DFT results

[r2SCAN with half a core hole] low-density a-InGaZnO₄ (ρ = 5.24 g/cm³), O atom (neighbours Ga at 1.89 Å (which has 4 O), In at 2.03 Å (4 O), Zn at 2.09 Å (4 O); 2.01 Å from the defect) at an O vacancy (charge 0; the missing O was bonded to 1 In, 2 Ga and 1 Zn; nearest metals Zn at 1.7 Å, Ga at 1.8 Å, Ga at 1.9 Å, In at 2.5 Å and Zn at 3.7 Å), spectrum broadened by 1 eV, photon energies calibrated using the experimental ZnO peak (remark: not checked against measurements; a learned potential made the glass): O K-edge absorption intensity at the top of peak 1 of 4 (as a cross section) = 0.87 Mb, oxygen K-edge photoabsorption cross section at peak 2 of 4 = 0.91 Mb, oxygen K-edge X-ray absorption cross section at peak 3 of 4 = 0.71 Mb, photoabsorption cross-section σ at O K-edge peak 4 of 4 = 0.51 Mb